With RPBE, we obtain for Pd on Ti's site in rock-salt TiN [Fm-3m] (remark: not checked against measurements) a lowest principal elastic dipole moment (positive sign: defect expands the lattice) of 8.2 eV, a middle principal value of the elastic dipole tensor Pij (positive = expands the crystal) of 8.2 eV and a highest principal component of the elastic dipole tensor, P_max (positive for expansion of the host) of 11.2 eV. Calculations on a V_Al-H_i pair in rhombohedral lanthanum aluminium oxide [R-3c, #167] (in its lowest form at each charge) with HSE06 hybrid DFT (remark: rough, as the host's stress is far from linear; not checked against measurements) yield a P_min (q = -2, EF at VBM), lowest principal value of the elastic dipole tensor Pij (P > 0 for expansion) of 5.4 eV, a middle eigenvalue of the elastic dipole tensor, charge state -2, EF at the valence band maximum (positive for lattice expansion) of 11.1 eV and a largest elastic dipole eigenvalue at charge -2, Fermi energy at the valence-band maximum (positive if the lattice expands) of 11.5 eV. Calculations on a Ti_Mg-V_Mg pair in magnesium monoxide (in the lowest form on its migration path) with DFT (PBEsol) (remark: not checked against measurements) yield a minimum principal component of the elastic dipole tensor for q = 0 (positive = expansive) of -1.1 eV, a second-largest principal component of the elastic dipole tensor for charge state 0 (positive if the defect expands the lattice) of 0.5 eV and a maximum eigenvalue of the elastic dipole tensor Pij for q = 0 (positive = expansive) of 1.5 eV. With HSE06 hybrid DFT, we obtain for a vacancy of Si in ZrSiO4 [I41/amd] (in its lowest form at each charge) (remark: a doubtful state; the supercell may bias an open shell's anisotropy; not checked against measurements) a P_min (q = -1, EF at VBM), lowest principal value of the elastic dipole tensor Pij (P > 0 for expansion) of -2.0 eV, a middle eigenvalue of the elastic dipole tensor, charge state -1, EF at the valence band maximum (positive for lattice expansion) of 7.7 eV and a largest elastic dipole eigenvalue at charge -1, Fermi energy at the valence-band maximum (positive if the lattice expands) of 13.6 eV. With DD-r2SCAN, we obtain for Ni on B's site in BN [F-43m] (in its lowest form at each charge) (remark: not checked against measurements) a P_min (q = +1, EF at VBM), lowest principal value of the elastic dipole tensor Pij (P > 0 for expansion) of 14.9 eV, a middle eigenvalue of the elastic dipole tensor, charge state +1, EF at the valence band maximum (positive for lattice expansion) of 23.6 eV and a largest elastic dipole eigenvalue at charge +1, Fermi energy at the valence-band maximum (positive if the lattice expands) of 23.6 eV. Calculations on H_i in elemental tantalum [Im-3m, #229] (in the lowest form on its migration path) with r2SCAN meta-GGA (remark: the same calculation in PBEsol missed its lab check) yield a lowest principal elastic dipole moment (positive sign: defect expands the lattice) of 3.3 eV, a middle principal value of the elastic dipole tensor Pij (positive = expands the crystal) of 3.3 eV and a highest principal component of the elastic dipole tensor, P_max (positive for expansion of the host) of 3.8 eV. Calculations on a V_Ge-O_i pair in germanium (in its lowest form at each charge) with HSE06 hybrid DFT yield a P_min (q = -2, EF at VBM), lowest principal value of the elastic dipole tensor Pij (P > 0 for expansion) of -14.1 eV, a middle eigenvalue of the elastic dipole tensor, charge state -2, EF at the valence band maximum (positive for lattice expansion) of 0.9 eV and a largest elastic dipole eigenvalue at charge -2, Fermi energy at the valence-band maximum (positive if the lattice expands) of 2.4 eV. With r2SCAN meta-GGA, we obtain for interstitial N in HfZrO4 [Pc] (an ordered alloy, in its lowest form at each charge) (remark: the supercell may bias an open shell's anisotropy; not checked against measurements) a minimum principal component of the elastic dipole tensor for q = 0 (positive = expansive) of 1.7 eV, a second-largest principal component of the elastic dipole tensor for charge state 0 (positive if the defect expands the lattice) of 10.4 eV and a maximum eigenvalue of the elastic dipole tensor Pij for q = 0 (positive = expansive) of 16.7 eV. With HSE06 hybrid DFT, we obtain for Al on In's site in bixbyite In2O3 [Ia-3] (in its lowest form at each charge) (remark: the supercell may bias an open shell's anisotropy; not checked against measurements) a P_min (q = +1, EF at VBM), lowest principal value of the elastic dipole tensor Pij (P > 0 for expansion) of -13.4 eV, a middle eigenvalue of the elastic dipole tensor, charge state +1, EF at the valence band maximum (positive for lattice expansion) of -9.3 eV and a largest elastic dipole eigenvalue at charge +1, Fermi energy at the valence-band maximum (positive if the lattice expands) of -9.3 eV. Calculations on P on Ge's site next to P on Si's site in zinc-blende SiGe [F-43m] (an ordered alloy, in its lowest form at each charge) with DD-r2SCAN (remark: not checked against measurements) yield a P_min (q = +1, EF at VBM), lowest principal value of the elastic dipole tensor Pij (P > 0 for expansion) of -5.2 eV, a middle eigenvalue of the elastic dipole tensor, charge state +1, EF at the valence band maximum (positive for lattice expansion) of -5.2 eV and a largest elastic dipole eigenvalue at charge +1, Fermi energy at the valence-band maximum (positive if the lattice expands) of 5.9 eV. With DD-r2SCAN, we obtain for a vacancy of N next to interstitial H in wurtzite AlN [P63mc] (in its lowest form at each charge) (remark: not checked against measurements) a minimum principal component of the elastic dipole tensor for q = 0 (positive = expansive) of 1.1 eV, a second-largest principal component of the elastic dipole tensor for charge state 0 (positive if the defect expands the lattice) of 2.5 eV and a maximum eigenvalue of the elastic dipole tensor Pij for q = 0 (positive = expansive) of 3.3 eV. Calculations on a F_O-V_O pair in monoclinic hafnium(IV) oxide (in its lowest form at each charge) with HSE06 hybrid DFT (remark: not checked against measurements) yield a P_min (q = +1, EF at VBM), lowest principal value of the elastic dipole tensor Pij (P > 0 for expansion) of -4.6 eV, a middle eigenvalue of the elastic dipole tensor, charge state +1, EF at the valence band maximum (positive for lattice expansion) of 0.3 eV and a largest elastic dipole eigenvalue at charge +1, Fermi energy at the valence-band maximum (positive if the lattice expands) of 1.9 eV. With DD-r2SCAN, we obtain for a B_C-N_C pair in 4H-carborundum (in its lowest form at each charge) (remark: not checked against measurements) a P_min (q = +1, EF at VBM), lowest principal value of the elastic dipole tensor Pij (P > 0 for expansion) of -2.2 eV, a middle eigenvalue of the elastic dipole tensor, charge state +1, EF at the valence band maximum (positive for lattice expansion) of 2.8 eV and a largest elastic dipole eigenvalue at charge +1, Fermi energy at the valence-band maximum (positive if the lattice expands) of 7.8 eV. Calculations on interstitial Br in beta-Ga2O3 [C2/m] (in the lowest form on its migration path) with r2SCAN meta-GGA (remark: not checked against measurements) yield a P_min (q = +1, EF at VBM), lowest principal value of the elastic dipole tensor Pij (P > 0 for expansion) of 19.3 eV, a middle eigenvalue of the elastic dipole tensor, charge state +1, EF at the valence band maximum (positive for lattice expansion) of 21.5 eV and a largest elastic dipole eigenvalue at charge +1, Fermi energy at the valence-band maximum (positive if the lattice expands) of 41.5 eV. With DFT (PBEsol), we obtain for Cd_Ni in MnP-type nickel monosilicide (remark: not checked against measurements) a lowest principal elastic dipole moment (positive sign: defect expands the lattice) of 11.8 eV, a middle principal value of the elastic dipole tensor Pij (positive = expands the crystal) of 15.8 eV and a highest principal component of the elastic dipole tensor, P_max (positive for expansion of the host) of 15.8 eV. Calculations on As_Si in beta-trisilicon tetranitride (in its lowest form at each charge) with DD-r2SCAN (remark: not checked against measurements) yield a P_min (q = -1, EF at VBM), lowest principal value of the elastic dipole tensor Pij (P > 0 for expansion) of -0.1 eV, a middle eigenvalue of the elastic dipole tensor, charge state -1, EF at the valence band maximum (positive for lattice expansion) of 4.9 eV and a largest elastic dipole eigenvalue at charge -1, Fermi energy at the valence-band maximum (positive if the lattice expands) of 19.1 eV. With HSE06 hybrid DFT, we obtain for Fe_Zn in zinc monoxide (in its lowest form at each charge) (remark: not checked against measurements) a minimum principal component of the elastic dipole tensor for q = 0 (positive = expansive) of 0.8 eV, a second-largest principal component of the elastic dipole tensor for charge state 0 (positive if the defect expands the lattice) of 1.0 eV and a maximum eigenvalue of the elastic dipole tensor Pij for q = 0 (positive = expansive) of 2.0 eV. Calculations on Sn_i in A-type lanthanum sesquioxide (in the lowest form on its migration path) with DFT (PBEsol) (remark: not checked against measurements) yield a minimum principal component of the elastic dipole tensor for q = 0 (positive = expansive) of 18.6 eV, a second-largest principal component of the elastic dipole tensor for charge state 0 (positive if the defect expands the lattice) of 27.7 eV and a maximum eigenvalue of the elastic dipole tensor Pij for q = 0 (positive = expansive) of 33.2 eV. With DD-r2SCAN, we obtain for Au_Ga in indium gallium zinc oxide [P2/m, #10] (with its cations ordered, in its lowest form at each charge) (remark: the supercell may bias an open shell's anisotropy; not checked against measurements) a P_min (q = +1, EF at VBM), lowest principal value of the elastic dipole tensor Pij (P > 0 for expansion) of 6.7 eV, a middle eigenvalue of the elastic dipole tensor, charge state +1, EF at the valence band maximum (positive for lattice expansion) of 12.2 eV and a largest elastic dipole eigenvalue at charge +1, Fermi energy at the valence-band maximum (positive if the lattice expands) of 14.5 eV. Calculations on Mo on Ga's site in wurtzite GaN [P63mc] (in its lowest form at each charge) with HSE06 hybrid DFT (remark: not checked against measurements) yield a P_min (q = +3, EF at VBM), lowest principal value of the elastic dipole tensor Pij (P > 0 for expansion) of 3.4 eV, a middle eigenvalue of the elastic dipole tensor, charge state +3, EF at the valence band maximum (positive for lattice expansion) of 13.2 eV and a largest elastic dipole eigenvalue at charge +3, Fermi energy at the valence-band maximum (positive if the lattice expands) of 13.2 eV. Calculations on a C_Al-V_O pair in α-aluminum(III) oxide (in its lowest form at each charge) with r2SCAN meta-GGA (remark: not checked against measurements) yield a P_min (q = +1, EF at VBM), lowest principal value of the elastic dipole tensor Pij (P > 0 for expansion) of -6.2 eV, a middle eigenvalue of the elastic dipole tensor, charge state +1, EF at the valence band maximum (positive for lattice expansion) of -3.1 eV and a largest elastic dipole eigenvalue at charge +1, Fermi energy at the valence-band maximum (positive if the lattice expands) of 14.3 eV. Calculations on a V_Be-V_O pair in α-beryllium monoxide (in its lowest form at each charge) with HSE06 hybrid DFT (remark: not checked against measurements) yield a P_min (q = -2, EF at VBM), lowest principal value of the elastic dipole tensor Pij (P > 0 for expansion) of -3.8 eV, a middle eigenvalue of the elastic dipole tensor, charge state -2, EF at the valence band maximum (positive for lattice expansion) of 7.1 eV and a largest elastic dipole eigenvalue at charge -2, Fermi energy at the valence-band maximum (positive if the lattice expands) of 7.1 eV. Calculations on a Ru_Ti-V_Ti pair in C54 titanium disilicide [Fddd, #70] (in the lowest form on its migration path) with RPBE (remark: a rival form or path lies close; not checked against measurements) yield a lowest principal elastic dipole moment (positive sign: defect expands the lattice) of -11.7 eV, a middle principal value of the elastic dipole tensor Pij (positive = expands the crystal) of -8.6 eV and a highest principal component of the elastic dipole tensor, P_max (positive for expansion of the host) of -5.1 eV. Calculations on Cu_Si in disilicon dinitride oxide [Cmc2_1, #36] (in its lowest form at each charge) with r2SCAN meta-GGA (remark: the supercell may bias an open shell's anisotropy; not checked against measurements) yield a P_min (q = -1, EF at VBM), lowest principal value of the elastic dipole tensor Pij (P > 0 for expansion) of 3.9 eV, a middle eigenvalue of the elastic dipole tensor, charge state -1, EF at the valence band maximum (positive for lattice expansion) of 6.6 eV and a largest elastic dipole eigenvalue at charge -1, Fermi energy at the valence-band maximum (positive if the lattice expands) of 12.5 eV. Calculations on a Ti_Co-V_Co pair in hcp cobalt metal [P6_3/mmc, #194] (in the lowest form on its migration path) with RPBE (remark: a rival form or path lies close; this method missed its lab check) yield a lowest principal elastic dipole moment (positive sign: defect expands the lattice) of -1.5 eV, a middle principal value of the elastic dipole tensor Pij (positive = expands the crystal) of -0.8 eV and a highest principal component of the elastic dipole tensor, P_max (positive for expansion of the host) of 3.4 eV. With HSE06 hybrid DFT, we obtain for a B_Ga-O_As pair in gallium monoarsenide (in its lowest form at each charge) a P_min (q = -1, EF at VBM), lowest principal value of the elastic dipole tensor Pij (P > 0 for expansion) of -22.7 eV, a middle eigenvalue of the elastic dipole tensor, charge state -1, EF at the valence band maximum (positive for lattice expansion) of -11.3 eV and a largest elastic dipole eigenvalue at charge -1, Fermi energy at the valence-band maximum (positive if the lattice expands) of -1.5 eV. Calculations on O_i in cassiterite (tin(IV) oxide) (in its lowest form at each charge) with r2SCAN meta-GGA (remark: not checked against measurements) yield a minimum principal component of the elastic dipole tensor for q = 0 (positive = expansive) of 0.4 eV, a second-largest principal component of the elastic dipole tensor for charge state 0 (positive if the defect expands the lattice) of 11.3 eV and a maximum eigenvalue of the elastic dipole tensor Pij for q = 0 (positive = expansive) of 13.4 eV. With HSE06 hybrid DFT, we obtain for a V_Ge-H_i pair in argutite (germanium(IV) oxide) (in its lowest form at each charge) (remark: the supercell may bias an open shell's anisotropy; not checked against measurements) a P_min (q = -2, EF at VBM), lowest principal value of the elastic dipole tensor Pij (P > 0 for expansion) of 1.1 eV, a middle eigenvalue of the elastic dipole tensor, charge state -2, EF at the valence band maximum (positive for lattice expansion) of 9.8 eV and a largest elastic dipole eigenvalue at charge -2, Fermi energy at the valence-band maximum (positive if the lattice expands) of 13.4 eV. With r2SCAN meta-GGA, we obtain for Zn_i in red copper oxide [Pn-3m, #224] (in the lowest form on its migration path) (remark: a rival form or path lies close; not checked against measurements) a minimum principal component of the elastic dipole tensor for q = 0 (positive = expansive) of -1.8 eV, a second-largest principal component of the elastic dipole tensor for charge state 0 (positive if the defect expands the lattice) of 0.1 eV and a maximum eigenvalue of the elastic dipole tensor Pij for q = 0 (positive = expansive) of 2.5 eV. Calculations on Be_Si in alpha-quartz silicon(IV) oxide (in its lowest form at each charge) with HSEsol (remark: the spin is unsure; depends on the cell's size; not checked against measurements) yield a minimum principal component of the elastic dipole tensor for q = 0 (positive = expansive) of -8.6 eV, a second-largest principal component of the elastic dipole tensor for charge state 0 (positive if the defect expands the lattice) of 4.1 eV and a maximum eigenvalue of the elastic dipole tensor Pij for q = 0 (positive = expansive) of 9.1 eV. Calculations on C_N in WC-type tantalum(III) nitride with DFT (PBEsol) (remark: not checked against measurements) yield a lowest principal elastic dipole moment (positive sign: defect expands the lattice) of 2.0 eV, a middle principal value of the elastic dipole tensor Pij (positive = expands the crystal) of 3.6 eV and a highest principal component of the elastic dipole tensor, P_max (positive for expansion of the host) of 3.6 eV. Calculations on an Au_Ir-V_Ir pair in iridium (in the lowest form on its migration path) with DFT (PBEsol) (remark: this method missed its lab check) yield a lowest principal elastic dipole moment (positive sign: defect expands the lattice) of -7.3 eV, a middle principal value of the elastic dipole tensor Pij (positive = expands the crystal) of -6.1 eV and a highest principal component of the elastic dipole tensor, P_max (positive for expansion of the host) of -5.4 eV.